DFT results

Within DFT-r2SCAN, aluminum on the tungsten site in monoclinic WNiO4 (25% Al doping) (remark: not the ground state) is found to have a total magnetic moment per cell of 5 μ_B and a largest single-site spin moment (m_max) of 1.579 μ_B.